DFT results

* amorphous indium gallium zinc oxide with an atomic ratio of In:Ga:Zn = 4:2:3, Zn atom (bonded to 4 O; 3.25 Å from the defect) at an O vacancy (charge 0; the missing O was bonded to 3 In and 1 Zn; nearest metals In at 1.9 Å, In at 2.2 Å, Zn at 2.3 Å, In at 2.3 Å and Zn at 3.2 Å): r2SCAN (remark: such values missed their lab check; a learned potential made the glass; it may ionize in a larger cell) ⁶⁷Zn quadrupolar coupling constant C_Q 14.2 MHz, EFG asymmetry parameter η 0.18
* a-InGaZnO4 obtained at a quenching rate of 3 K ps⁻¹, Zn atom (bonded to 4 O; 3.53 Å from the defect) at interstitial H (charge -1; as a hydroxyl; nearest metals Ga at 2.4 Å, In at 2.5 Å, In at 2.8 Å, In at 3.2 Å and Zn at 3.3 Å): LAK on r2SCAN geometries (remark: such values missed their lab check; a learned potential made the glass; it may ionize in a larger cell; metals trap two of the electrons, and in HSE06 such forms are almost never as stable as charge +1; includes a lasting rearrangement of the glass) ⁶⁷Zn quadrupolar coupling constant C_Q -18.9 MHz
* amorphous indium gallium zinc oxide with an atomic ratio of In:Ga:Zn = 1:1:2, Zn atom (bonded to 5 O; 3.37 Å from the defect) at interstitial H (charge -1; as H on metal; nearest metals Zn at 1.7 Å, In at 2.1 Å, Zn at 2.3 Å, Ga at 2.6 Å and In at 3.2 Å): LAK on r2SCAN geometries (remark: such values missed their lab check; a learned potential made the glass; usually not the lowest form at this charge) ⁶⁷Zn quadrupolar coupling constant C_Q -22.2 MHz
* a-InZnO (In:Zn = 1:3), Zn atom (bonded to 4 O at 1.95 to 2.02 Å) (the higher in coupling of 2 such), defect-free, quenched sample 2: r2SCAN (remark: such values missed their lab check; a learned potential made the glass) ⁶⁷Zn quadrupolar coupling constant C_Q -11.7 MHz, EFG asymmetry parameter η 0.73
* amorphous indium gallium zinc oxide with an atomic ratio of In:Ga:Zn = 2:1:3, Zn atom (bonded to 5 O; 2.91 Å from the defect) at an O vacancy (charge 0; the missing O was bonded to 2 In, 1 Ga and 1 Zn; nearest metals Ga at 1.7 Å, In at 2.1 Å, In at 2.4 Å, Zn at 2.7 Å and Zn at 2.9 Å): r2SCAN (remark: such values missed their lab check; a learned potential made the glass; it may ionize in a larger cell) ⁶⁷Zn quadrupolar coupling constant C_Q 19.9 MHz, EFG asymmetry parameter η 0.58
* amorphous indium gallium zinc oxide with an atomic ratio of In:Ga:Zn = 3:1:2, Zn atom (bonded to 4 O at 1.94 to 2.03 Å), defect-free, quenched sample 3: HSE06 on r2SCAN geometries (remark: such values missed their lab check; a learned potential made the glass) ⁶⁷Zn quadrupolar coupling constant C_Q 21.5 MHz
* a-GaZnO (Ga:Zn = 1:5), Zn atom (bonded to 4 O at 1.89 to 2.06 Å), defect-free, quenched sample 1: HSE06 on r2SCAN geometries (remark: such values missed their lab check; a learned potential made the glass) ⁶⁷Zn quadrupolar coupling constant C_Q -28.2 MHz
* amorphous indium gallium zinc oxide with an atomic ratio of In:Ga:Zn = 1:3:6, Zn atom (bonded to 4 O at 1.90 to 2.14 Å), defect-free, quenched sample 4: r2SCAN with semicore states (remark: such values missed their lab check; a learned potential made the glass) ⁶⁷Zn quadrupolar coupling constant C_Q 28.0 MHz
* amorphous In-Ga-Zn oxide (In:Ga:Zn = 2:1:1), Zn atom (bonded to 4 O; 3.75 Å from the defect) at interstitial H (charge +1; as a hydroxyl; nearest metals In at 2.6 Å, In at 2.8 Å, Ga at 2.8 Å, In at 2.9 Å and Ga at 3.1 Å): r2SCAN (remark: such values missed their lab check; a learned potential made the glass) ⁶⁷Zn quadrupolar coupling constant C_Q 9.3 MHz, EFG asymmetry parameter η 0.68
* a-GaZnO (Ga:Zn = 2:1), Zn atom (bonded to 4 O at 1.95 to 2.11 Å), defect-free, quenched sample 2: LAK on r2SCAN geometries (remark: such values missed their lab check; a learned potential made the glass) ⁶⁷Zn quadrupolar coupling constant C_Q 24.4 MHz
* a-InZnO (In:Zn = 1:2), Zn atom (bonded to 5 O; 3.73 Å from the defect) at interstitial H (charge -1; as H on metal; nearest metals Zn at 1.5 Å, In at 2.2 Å, Zn at 2.5 Å, In at 2.6 Å and Zn at 2.8 Å): r2SCAN (remark: such values missed their lab check; a learned potential made the glass; usually not the lowest form at this charge; includes a lasting rearrangement of the glass) ⁶⁷Zn quadrupolar coupling constant C_Q 14.7 MHz, EFG asymmetry parameter η 0.45
* amorphous In-Ga-Zn oxide (In:Ga:Zn = 1:3:2), Zn atom (bonded to 4 O at 1.90 to 2.02 Å), defect-free, quenched sample 7: r2SCAN with semicore states (remark: such values missed their lab check; a learned potential made the glass) ⁶⁷Zn quadrupolar coupling constant C_Q -17.3 MHz
* amorphous In-Zn oxide (In:Zn = 1:5), Zn atom (bonded to 4 O; 2.31 Å from the defect) at an O vacancy (charge 0; the missing O was bonded to 1 In and 4 Zn; nearest metals Zn at 1.7 Å, Zn at 1.7 Å, In at 2.3 Å, Zn at 2.3 Å and Zn at 2.4 Å): HSE06 on r2SCAN geometries (remark: such values missed their lab check; a learned potential made the glass; it may ionize in a larger cell) ⁶⁷Zn quadrupolar coupling constant C_Q 20.2 MHz
* amorphous In-Ga-Zn oxide (In:Ga:Zn = 5:1:6), Zn atom (bonded to 5 O; to 4 O without the defect; 3.63 Å from the defect) at an O vacancy (charge 0; the missing O was bonded to 1 In and 3 Zn; nearest metals In at 1.5 Å, Zn at 1.5 Å, Zn at 2.4 Å, Zn at 2.9 Å and In at 3.5 Å): HSE06 on r2SCAN geometries (remark: such values missed their lab check; a learned potential made the glass; it may ionize in a larger cell) ⁶⁷Zn quadrupolar coupling constant C_Q 15.6 MHz
* amorphous indium gallium zinc oxide with an atomic ratio of In:Ga:Zn = 1:1:4, Zn atom (bonded to 4 O; 3.62 Å from the defect) at interstitial H (charge -1; as H on metal; nearest metals Zn at 1.7 Å, In at 2.0 Å, Zn at 2.4 Å, Zn at 3.1 Å and Ga at 3.3 Å): LAK on r2SCAN geometries (remark: such values missed their lab check; a learned potential made the glass; usually not the lowest form at this charge) ⁶⁷Zn quadrupolar coupling constant C_Q 28.2 MHz
* amorphous In-Ga-Zn oxide (In:Ga:Zn = 2:3:1), Zn atom (bonded to 3 O and 1 H; to 4 O without the defect; 1.74 Å from the defect) at interstitial H (charge -1; as H on metal; nearest metals Ga at 1.6 Å, Zn at 1.7 Å, Ga at 2.5 Å, Ga at 3.0 Å and In at 3.0 Å): HSE06 on r2SCAN geometries (remark: such values missed their lab check; a learned potential made the glass; usually not the lowest form at this charge; includes a lasting rearrangement of the glass) ⁶⁷Zn quadrupolar coupling constant C_Q 23.3 MHz
* amorphous indium gallium zinc oxide with an atomic ratio of In:Ga:Zn = 5:1:3, Zn atom (bonded to 5 O; 2.35 Å from the defect) at interstitial H (charge -1; as a hydroxyl; nearest metals Zn at 2.4 Å, In at 2.5 Å, In at 2.6 Å, In at 2.9 Å and In at 3.1 Å): r2SCAN (remark: such values missed their lab check; a learned potential made the glass; it may ionize in a larger cell; metals trap two of the electrons, and in HSE06 such forms are almost never as stable as charge +1; includes a lasting rearrangement of the glass) ⁶⁷Zn quadrupolar coupling constant C_Q 15.9 MHz, EFG asymmetry parameter η 0.50
* amorphous In-Ga-Zn oxide (In:Ga:Zn = 1:2:1), Zn atom (bonded to 4 O; 2.44 Å from the defect) at interstitial H (charge +1; as a hydroxyl; nearest metals Ga at 2.3 Å, Zn at 2.4 Å, Ga at 2.5 Å, Zn at 2.7 Å and Ga at 2.9 Å): HSE06 on r2SCAN geometries (remark: such values missed their lab check; a learned potential made the glass) ⁶⁷Zn quadrupolar coupling constant C_Q 21.7 MHz
* amorphous indium gallium zinc oxide with an atomic ratio of In:Ga:Zn = 2:2:1, Zn atom (bonded to 4 O; 3.21 Å from the defect) at interstitial H (charge -1; as H on metal; nearest metals In at 1.7 Å, Ga at 2.5 Å, Ga at 2.6 Å, Zn at 3.2 Å and Ga at 3.3 Å): HSE06 on r2SCAN geometries (remark: such values missed their lab check; a learned potential made the glass; usually not the lowest form at this charge; includes a lasting rearrangement of the glass) ⁶⁷Zn quadrupolar coupling constant C_Q 26.3 MHz
* amorphous In-Zn oxide (In:Zn = 1:1), Zn atom (bonded to 5 O; 3.86 Å from the defect) at interstitial H (charge -1; as H on metal; nearest metals Zn at 1.7 Å, Zn at 1.8 Å, In at 2.2 Å, Zn at 3.3 Å and Zn at 3.3 Å): r2SCAN (remark: such values missed their lab check; a learned potential made the glass; usually not the lowest form at this charge; includes a lasting rearrangement of the glass) ⁶⁷Zn quadrupolar coupling constant C_Q -17.9 MHz, EFG asymmetry parameter η 0.52
* amorphous Ga-Zn oxide (Ga:Zn = 1:2), Zn atom (bonded to 4 O at 1.93 to 2.01 Å), defect-free, quenched sample 1: HSE06 on r2SCAN geometries (remark: such values missed their lab check; a learned potential made the glass) ⁶⁷Zn quadrupolar coupling constant C_Q 25.4 MHz
* amorphous indium gallium zinc oxide with an atomic ratio of In:Ga:Zn = 3:1:1, Zn atom (bonded to 4 O at 1.95 to 2.15 Å), defect-free, quenched sample 4: HSE06 on r2SCAN geometries (remark: such values missed their lab check; a learned potential made the glass) ⁶⁷Zn quadrupolar coupling constant C_Q 27.3 MHz
* amorphous indium gallium zinc oxide with an atomic ratio of In:Ga:Zn = 2:1:2, Zn atom (bonded to 3 O and 1 H; to 4 O without the defect; 1.66 Å from the defect) at an O vacancy holding one H (charge -1; as H on metal; the missing O was bonded to 1 In, 1 Ga and 1 Zn; nearest metals Ga at 1.8 Å, Zn at 2.0 Å, In at 2.5 Å, Zn at 3.0 Å and Zn at 3.3 Å): HSE06 on r2SCAN geometries (remark: such values missed their lab check; a learned potential made the glass; it may ionize in a larger cell; metals trap two of the electrons, and in HSE06 such forms are almost never as stable as charge +1; includes a lasting rearrangement of the glass) ⁶⁷Zn quadrupolar coupling constant C_Q -19.8 MHz
* a-GaZnO (Ga:Zn = 1:1), Zn atom (bonded to 4 O at 1.92 to 2.12 Å), defect-free, quenched sample 2: r2SCAN with semicore states (remark: such values missed their lab check; a learned potential made the glass; the sign means little, as η is near 1) ⁶⁷Zn quadrupolar coupling constant C_Q -24.2 MHz